Calculated properties

Compound & Symmetry & System & Method & Remark & Result \\
\hline
SrPdSb & - & (11-20) film, about 9 Å thick (on the ordered crystal's own axes), with As for the outermost Sb & BLYP & - & electronic DOS in a window of about ±0.2 eV centered on the Fermi energy 0.789 states/eV per atom \\
ZnVO$_{3}$ & Pnma, #62 & (001) face, 10.1 Å film & DFT-r2SCAN & - & electronic DOS in a window of about ±0.2 eV centered on the Fermi energy 0.246 states/eV per atom; spin polarization near E$_{F}$ 100 %; maximum spin magnetic moment on a single atom 1.142 μ_B \\
La$_{3}$RhPt$_{2}$Sn$_{3}$ & P-62m, #189 & - & MS-PBEl & - & electronic DOS in a window of about ±0.2 eV centered on the Fermi energy 0.357 states/eV per atom \\
InSn$_{2}$ & I4/mmm, #139 & (001) face, 7.4 Å film & DFT-PBEsol & doubtful & electronic DOS in a window of about ±0.2 eV centered on the Fermi energy 0.695 states/eV per atom \\
AuGeTe4 & - & (100) film, about 10 Å thick (on the ordered crystal's own axes), with S for the outermost Te & rMS-RPBEl & doubtful & electronic DOS in a window of about ±0.2 eV centered on the Fermi energy 0.418 states/eV per atom \\
SrPtPdO$_{6}$ & P312, #149 & (11-20) face, 7.8 Å film & DFT-r2SCAN & - & electronic DOS in a window of about ±0.2 eV centered on the Fermi energy 0.918 states/eV per atom \\
BaMn$_{2}$Ge$_{2}$ & I4/mmm, #139 & (101) face, 3.8 Å film & HISS & - & electronic DOS in a window of about ±0.2 eV centered on the Fermi energy 0.178 states/eV per atom; spin polarization near E$_{F}$ 100 %; maximum spin magnetic moment on a single atom 4.136 μ_B \\
Mn2Fe5Al & I4/mmm & (100) surface, 3.9 Å film & HISS & - & electronic DOS in a window of about ±0.2 eV centered on the Fermi energy 0.200 states/eV per atom; spin polarization near E$_{F}$ 29.68 %; maximum spin magnetic moment on a single atom 3.735 μ_B \\
CoPd & P-6m2, #187 & (11-20) face, 6.6 Å film & DFT-HSE06 & doubtful: the cells may be in different spin or electronic states, so their differences needn't come from the stated change & electronic DOS in a window of about ±0.2 eV centered on the Fermi energy 0.214 states/eV per atom; spin polarization near E$_{F}$ 29.06 % \\
L10 VRh & - & (101) face, 4.3 Å film & DFT-HSE06 & doubtful: the cells may differ in a second way, such as a distortion that only some of them made, so their differences needn't come from the stated change & electronic DOS in a window of about ±0.2 eV centered on the Fermi energy 1.066 states/eV per atom \\
PdAg$_{3}$ & - & (100) thin film, about 12 Å thick ({0001} on the underlying hexagonal axes), with Li for the outermost Ag & DFT-PBEsol & - & electronic DOS in a window of about ±0.2 eV centered on the Fermi energy 0.267 states/eV per atom \\
BaMg$_{2}$Si$_{2}$ & I4/mmm, #139 & (100) face, 9.2 Å film & DFT-HSE06 & - & electronic DOS in a window of about ±0.2 eV centered on the Fermi energy 0.203 states/eV per atom \\
VNiGe & P21/m & (110) surface, 11.3 Å film & r2SCAN+rVV10 & - & electronic DOS in a window of about ±0.2 eV centered on the Fermi energy 0.787 states/eV per atom \\
SrMgAg & - & (100) thin film, about 8 Å thick (on the ordered crystal's own axes), with Cu for the outermost Ag & DFT-r2SCAN & doubtful & electronic DOS in a window of about ±0.2 eV centered on the Fermi energy 0.556 states/eV per atom \\
Pd4Te & Fdd2 & (010) surface, 9.9 Å film & mBEEF & - & electronic DOS in a window of about ±0.2 eV centered on the Fermi energy 0.797 states/eV per atom \\
MgScRhZn & F-43m, #216 & (110) face, 9.0 Å film & BEEF-vdW & - & electronic DOS in a window of about ±0.2 eV centered on the Fermi energy 0.719 states/eV per atom \\
CaAg$_{2}$Ga$_{2}$ & P4/nmm, #129 & (100) face, 6.4 Å film & WC & doubtful & electronic DOS in a window of about ±0.2 eV centered on the Fermi energy 0.441 states/eV per atom \\
Mg2Au3Bi & P4/mmm & (110) surface, 9.4 Å film & DFT-PBEsol & doubtful & electronic DOS in a window of about ±0.2 eV centered on the Fermi energy 0.318 states/eV per atom \\
Zr$_{8}$N$_{3}$O$_{2}$ & C2/m, #12 & (110) face, 5.5 Å film & DFT-HSE06 & - & electronic DOS in a window of about ±0.2 eV centered on the Fermi energy 0.555 states/eV per atom \\
Y2PdAuAl4 & Amm2 & (010) surface, 8.7 Å film & WC & - & electronic DOS in a window of about ±0.2 eV centered on the Fermi energy 0.542 states/eV per atom \\
AgInSn$_{2}$ & P4/mmm, #123 & - & r2SCAN+SOC & - & electronic DOS in a window of about ±0.2 eV centered on the Fermi energy 0.397 states/eV per atom; mean Fermi velocity ⟨v$_{F}$⟩ 9.559 10⁵ m/s \\
Sc$_{4}$Ag$_{2}$ZnGa & R-3m, #166 & (11-20) face, 7.1 Å film & SOGGA & - & electronic DOS in a window of about ±0.2 eV centered on the Fermi energy 1.059 states/eV per atom \\
AuIn6Bi2 & P2/m & (110) surface, 7.6 Å film & r2SCAN+rVV10 & - & electronic DOS in a window of about ±0.2 eV centered on the Fermi energy 0.346 states/eV per atom \\
NiCu$_{4}$ & - & (110) thin film, about 8 Å thick ({210} on the underlying cubic axes), with Ir for the outermost Cu & DFT-r2SCAN & - & electronic DOS in a window of about ±0.2 eV centered on the Fermi energy 0.824 states/eV per atom; spin polarization near E$_{F}$ -52.87 %; maximum spin magnetic moment on a single atom 0.934 μ_B \\